Simulation summary

* bare Rh(111) substrate, ordered monolayer of the thiol C6H5F9S (R-SH → RS* + ½ H2, R = 1H,1H,2H,2H-perfluorohexyl), packing density 2.3 molecules/nm², 1 per supercell: r²SCAN+rVV10 on rev-vdW-DF2 geometries (remark: this kind of calculation missed its lab check; such changes were mostly too negative) change in work function on coating -0.05 eV
* bare Ag(111) substrate, ordered monolayer of the phosphonic acid C11H26NO3P (R-PO(OH)2 → RPO3H* + ½ H2, R = 11-aminoundecyl), packing density 3.97 molecules/nm², 2 per supercell: r²SCAN+rVV10 on rev-vdW-DF2 geometries (remark: this kind of calculation missed its lab check; such changes were mostly too negative) change in work function on coating -1.05 eV
* bare rutile GeO2(110), ordered monolayer of the phosphonic acid C18H39O3P (R-PO(OH)2 → RPO3H* + H*, R = octadecyl, H* on a surface anion), 2.8 molecules per nm², 1 per cell: optB88-vdW on rev-vdW-DF2 geometries (remark: this kind of calculation missed its lab check; sensitive to the slab's thickness; such changes were mostly too negative) change in work function on coating (the step in the vacuum level, with no band bending) -2.37 eV
* uncoated NiAl(110) substrate, ordered monolayer of the alcohol C8H18O (R-OH → RO* + ½ H2, R = octyl), packing density 4.33 molecules/nm², 1 per supercell: optB88-vdW on rev-vdW-DF2 geometries (remark: this kind of calculation missed its lab check; such changes were mostly too negative; noisy by about 0.05 eV) change in work function on coating -1.90 eV
* bare Al(111), ordered monolayer of the sulfonic acid C4H10O3S (R-SO3H → RSO3* + ½ H2, R = butyl), 4.84 molecules per nm², 1 per cell: optB88-vdW on rev-vdW-DF2 geometries (remark: this kind of calculation missed its lab check; such changes were mostly too negative; noisy by about 0.05 eV; a thicker slab binds a little more weakly) change in work function on coating -1.95 eV
* uncoated AlN(10-10) substrate, ordered monolayer of the carboxylic acid C7H6O2 (R-COOH → RCOO* + H*, R = phenyl, H* on a surface anion), packing density 4.32 molecules/nm², 2 per supercell: BEEF-vdW on rev-vdW-DF2 geometries (remark: this kind of calculation missed its lab check; such changes were mostly too negative) change in work function on coating (the step in the vacuum level, with no band bending) -1.18 eV
* bare Ir(111), ordered monolayer of the alcohol C12H26O (R-OH → RO* + ½ H2, R = dodecyl), 4.49 molecules per nm², 2 per cell: BEEF-vdW on rev-vdW-DF2 geometries (remark: this kind of calculation missed its lab check; such changes were mostly too negative) change in work function on coating -1.32 eV
* clean monoclinic HfO<sub>2</sub>(001), ordered monolayer of the carboxylic acid C8H8O2 (R-COOH → RCOO* + H*, R = benzyl, H* on a surface anion), packing density 3.79 molecules/nm², 2 per supercell: r²SCAN+rVV10 on rev-vdW-DF2 geometries (remark: this kind of calculation missed its lab check; such changes were mostly too negative; the surface may rebuild to a lower form; includes a rearrangement of the surface) change in work function on coating (the step in the vacuum level, with no band bending) -1.66 eV
* pristine (010) surface of β-Ga<sub>2</sub>O<sub>3</sub>, ordered monolayer of the sulfonic acid C6H6O3S (R-SO3H → RSO3* + H*, R = phenyl, H* on a surface anion), packing density 4.37 molecules/nm², 3 per supercell: rev-vdW-DF2 (remark: this kind of calculation missed its lab check; such changes were mostly too negative) change in work function on coating (the step in the vacuum level, with no band bending) -1.80 eV
* bare Pt(111) substrate, ordered monolayer of the alcohol C8H18O (R-OH → RO* + ½ H2, R = octyl), packing density 4.28 molecules/nm², 2 per supercell: rev-vdW-DF2 (remark: this kind of calculation missed its lab check; such changes were mostly too negative) change in work function on coating -1.41 eV